DFT results

Within HSE06, HfCuNi$_{3}$Zn in R3m is found to have an electronic density of states near the Fermi level (within about 0.2 eV) of 0.455 states/eV per atom.